Calculated properties

chalcopyrite AgGaS2 in I-42d, #122 was studied in an optimally tuned hybrid (PBE-based), where its tuned short-range Fock exchange fraction α equals 27.4 % and its spread of the Wannier function used for tuning equals 2.12 Å².